First-principles data

optB88-vdW//rev-vdW-DF2 predicts that Mo–ligand bond scission in Mo((CH3)3CN)* forming Mo* and (CH3)3CN* on Mo3Si(110) with Si termination (remark: this method puts whole depositions too far uphill) has an energy change of the surface reaction, each species adsorbed on its own of 0.40 eV.
binary-encounter-Bethe (BEB) theory on Hartree-Fock orbitals with an ωB97M-V threshold predicts that gaseous Ru(NH2) (name: amidoruthenium) (remark: not checked against measurements; Hartree-Fock's electronic state may differ from DFT's) has a total electron ionization (EI) cross-section maximum of 9.76 Å² and an electron energy E_max at peak ionization cross section of 70 eV.
LAK on r2SCAN geometries gives an O atom (bonded to 1 In, 1 Ga and 1 Zn; 2.97 Å from the defect) at an O vacancy holding one H (charge +1; as H on metal; the missing O was bonded to 2 Ga and 1 Zn; nearest metals Ga at 1.7 Å, Zn at 1.8 Å, Ga at 2.8 Å, Zn at 3.4 Å and Ga at 3.7 Å) in amorphous InGaZnO4 of low density (5.24 g/cm³) (remark: such values missed their lab check; a learned potential made the glass; the structure isn't a minimum in HSE06; includes a lasting rearrangement of the glass) a ¹⁷O quadrupolar coupling constant C_Q of 5.80 MHz.
DD-PBE0 on HSE06 geometries predicts that a Si vacancy paired with a B dopant on a Si site in zinc-blende SiGe in F-43m, cubic (an ordered alloy, charge -1, spin 1, about Cs symmetry, nucleus: Si with 4 Ge at 2.40 to 2.41 Å, 6.19 Å from the atom with the most spin, mean of 2 alike) (remark: the isotropic part lacks core polarization) has a ²⁹Si isotropic hyperfine coupling constant of -5.37 MHz and an axial component b of the ²⁹Si hyperfine tensor (A∥ = a + 2b) of -1.16 MHz.
ωB97M-V//ωB97X-D3(BJ) gives gaseous InH2(AsH3)⁻ (anion of: (arsine)dihydridoindium) a multiplicity of the most stable spin state of 1.
r2SCAN+rVV10 predicts that Pca2₁ HfO2 with 6.25% Bi on cation sites, compensated by vacancies on 1.56% of O sites (stress-free, one quasi-random Hf30Bi2O63 cell, uniform polarization reversal with oxygen crossing the cation planes, through Pbcm) has a V/N_cation at the transition state of 32.90 Å3 and a calculated energy band gap (at the transition state) of 3.1 eV.
rev-vdW-DF2 predicts that Si-terminated HfSi(210) (unit cell with b < c < a) with an adsorbed layer of CHC (1.07 nm² cell) (remark: not checked against measurements; at best metastable in rev-vdW-DF2; a forced packing, past saturation) has an average formation energy per adsorbate with respect to CH4 and H2 gases, 9.4 adsorbates/nm² of 3.73 eV.
r²SCAN predicts that a Ga atom (bonded to 4 O; 2.56 Å from the defect) at interstitial H (charge -1; as a hydroxyl; nearest metals Zn at 2.3 Å, Zn at 2.4 Å, In at 2.5 Å, Ga at 2.6 Å and Ga at 2.8 Å) in amorphous In-Ga-Zn oxide (In:Ga:Zn = 1:1:2) (remark: such values missed their lab check; a learned potential made the glass; it may ionize in a larger cell; metals trap two of the electrons, and in HSE06 such forms are almost never as stable as charge +1) has a C_Q (e²qQ/h) of ⁷¹Ga of 12.4 MHz and a quadrupolar asymmetry parameter ηQ of 0.44.
HSE06 + a hydrogenic model with r2SCAN's band mass gives a Cl dopant on an O site in cassiterite (SnO2) (remark: the host's gap may be too narrow; this method missed its lab check) a (0/1+) thermodynamic transition level above the valence band edge of 2.84 eV and a (0/1+) thermodynamic transition level below the conduction band edge of 0.03 eV. In experiments on SnO2 (rutile, P42/mnm), the defect level below the conduction band is 0.12 eV (for Cl, donor).
RPBE//rev-vdW-DF2 predicts that chd adsorbed on Si/Ti-terminated C54-TiSi2(131) (axes a < b < c) (chd: 1,3-cyclohexadiene) (remark: the same calculation in rev-vdW-DF2 missed its lab check) has an adsorption energy (negative values indicate binding) of -0.43 eV and a ΔEf [CH4(g)/H2(g) reference] of 6.83 eV.
CCSD(T)//ωB97X-D3(BJ) predicts that the gas-phase dissociative electron attachment e⁻ + SiH2(OiPr) → SiH(OiPr)⁻ + H (remark: not checked against measurements) has a thermodynamic threshold energy at 0 K of 1.91 eV.
scalar-relativistic r2SCAN predicts that the isolated neutral Cr–Bi diatomic system (lowest electronic state found) has an energy of the HOMO with the atoms 1.3 Å apart of -4.77 eV, an energy of the HOMO with the atoms 1.4 Å apart of -4.36 eV, an energy of the HOMO with the atoms 1.5 Å apart of -4.10 eV, an energy of the HOMO with the atoms 1.6 Å apart of -3.91 eV, an energy of the HOMO with the atoms 1.8 Å apart of -4.43 eV and an energy of the HOMO with the atoms 2 Å apart of -4.83 eV.
rev-vdW-DF2 gives SiClN(CH3)2(ads) → SiN(CH3)2(ads) + Cl(ads) on Si-terminated IrSi(011) (axes b < a < c) (remark: not checked against measurements) an energy change of the surface reaction, each species adsorbed on its own of 0.38 eV.
PBEsol on r2SCAN+rVV10 geometries gives anatase-type TiO2 ((112) film at -0.5% biaxial strain, space group C2/c, the ideal anatase cell's axes a ≤ b) (remark: not checked against measurements) a site-averaged aa component of the Ti Born effective charge tensor of 6.57 e, a mean Ti BEC along b of 6.57 e, an average Born effective charge of Ti along the c axis of 5.73 e, a site-averaged aa component of the O Born effective charge tensor of -3.28 e, a mean O BEC along b of -3.28 e and an average Born effective charge of O along the c axis of -2.86 e.
LC-ωPBE-D3(BJ)/SMD//B3LYP-D4 gives the aqueous cleavage of the Al-N bond of Al(OH)2(H2O)-NHAl(OH)2(H2O) (a cluster model of AlN) by acid hydrolysis with H3O⁺ (3 further explicit waters, etchant at 1 mol/L, hydrolysis) (remark: this method missed its lab check; includes the metal's uptake of water; the metal may hold too few waters; forms with a further bridge, which can be much lower, were left out) a Gibbs free energy of the reactant complex relative to the separated reactants at 25 °C of -24.4 kJ/mol, a free energy change from the separate reactants to the Al-N bond-breaking transition state at 25 °C of 40.2 kJ/mol and a free energy of the product complex with respect to the isolated reactants at 25 °C of -57.9 kJ/mol.
RPBE ΔSCF on r2SCAN+rVV10 geometries gives a C atom (in CH3; bonded to 3 H, and to 3 Ru of the surface) of reacted AlHMe2 (split into CH4Al (on O and Ru) and CH3 (on Ru)) on Ru(0001), with a quarter layer of O in hcp hollows (2×2) (coverage 0.99 per nm²) (remark: its lab check passed, but had no case like this; other products may be lower) an EB(C 1s) (EF = 0, calibrated to one experimental line) of 283.97 eV.
r²SCAN gives a free-standing 1.84 nm thick (111) film of CoSi2 in Fm-3m (18 atomic layers, both faces Si-terminated and cut 0.77 Å above the next Co layer, with 8.2 F atoms/nm² adsorbed in an ordered layer on the top face, 300 K, current along [10-1]) (remark: not checked against measurements; partly reconstructed from the ideal cut) a Sharvin conductance per unit width with EF shifted by -0.2 eV of 17.3 G₀/nm, a Sharvin conductance per unit width with EF shifted by -0.1 eV of 17.1 G₀/nm, a Sharvin conductance per unit width with EF shifted by +0.1 eV of 15.7 G₀/nm and a Sharvin conductance per unit width with EF shifted by +0.2 eV of 14.5 G₀/nm.
HSE06-D3(BJ)//r2SCAN+rVV10 predicts that trichloro(cyclopentadienyl)hafnium adsorbed on a full inhibitor layer of bis(dimethylamino)dimethylsilane (bound by SiMe2(NMe2)2 + H* → SiC4H12N* + C2H7N; 1.7 per nm²) on amorphous HfO2 with 6.7 OH/nm² (1.19 nm² cell) (remark: not checked against measurements; one patch of a glass that a learned potential made) has an adsorption energy for molecular (undissociated) adsorption, negative if favourable of -0.75 eV.
r2SCAN+rVV10 predicts that C2H5 on unpassivated, bare Cu(111) (coverage 1.14 per nm², intact) (remark: this method missed its lab check) has an E_ads (negative for stable adsorption) of -1.39 eV.
PBE0-D3(BJ) predicts that gaseous IrCl(cod) (cod: 1,5-cyclooctadiene) has a d_Ir-Cl (central atom-ligand bond) of 2.269 Å, a shortest Ir–C bond distance between the central atom and a ligand of 2.041 Å, a longest Ir–C distance from central atom to ligand of 2.104 Å, an intrinsic atomic orbital charge on the central Ir of 0.63 e and a QTAIM atomic charge q(Ir) at the central atom of 0.57 e.
r²SCAN predicts that a Zn atom (bonded to 4 O; to 5 O without the defect; 3.66 Å from the defect) at an O vacancy holding two H (charge +2; as one H on metal and a hydroxyl; the missing O was bonded to 1 In and 3 Zn; nearest metals Zn at 1.8 Å, In at 2.0 Å, Zn at 2.4 Å, Zn at 2.4 Å and In at 3.6 Å) in amorphous In-Ga-Zn-O (In:Ga:Zn = 5:1:6) (remark: not checked against measurements; a learned potential made the glass; includes a lasting rearrangement of the glass; without the cell's charged background, about 0.2 eV higher per unit of positive charge; with the core hole its sign may differ) has a Zn 1s XPS binding energy shift (initial-state approximation) referenced to the mean of all Zn sites in the defect-free film of -0.16 eV and a ΔEB(Zn 1s, initial state) with respect to the same site in the defect-free cell of -0.05 eV.
r2SCAN on HSE06 geometries gives a N vacancy paired with an Al dopant on a Si site in beta-Si3N4 in P6_3/m, hexagonal (charge -1, spin 1/2, on the N site with 3 Si at a mean 1.73 Å, about Cs symmetry, nucleus: N with 3 Si at 1.74 to 1.78 Å, 1.78 Å from the atom with the most spin) a quadrupolar coupling constant CQ for nitrogen-14 of -2.37 MHz and an integrated spin magnetization in the atom's Voronoi volume of 0.014 electrons.
dielectric-dependent range-separated hybrid r2SCAN predicts that interstitial cobalt within the layer of free-standing single-layer 2H-WSe2 (remark: the same atoms are lower as another defect; such values missed their lab check) has a (0/1+) thermodynamic transition level above the valence band edge of 0.24 eV, a (0/1+) thermodynamic transition level below the conduction band edge of 2.34 eV, a Fermi-level position of the +1/0 charge-state transition, with the vacuum level as zero of -5.53 eV, a (1-/0) thermodynamic transition level above the valence band edge of 1.62 eV, a (1-/0) thermodynamic transition level below the conduction band edge of 0.95 eV and a Fermi-level position of the 0/-1 charge-state transition, with the vacuum level as zero of -4.14 eV.
LAK on r2SCAN geometries predicts that a Zn atom (bonded to 3 O; to 4 O without the defect; 2.14 Å from the defect) at an O vacancy (charge 0; the missing O was bonded to 2 In and 2 Zn; nearest metals In at 2.1 Å, Zn at 2.1 Å, Zn at 2.6 Å, In at 3.2 Å and In at 3.5 Å) in amorphous In-Ga-Zn-O (In:Ga:Zn = 4:2:3) (remark: such values missed their lab check; a learned potential made the glass; it may ionize in a larger cell; includes a lasting rearrangement of the glass) has a ⁶⁷Zn quadrupole coupling constant (C_Q) of 53.9 MHz.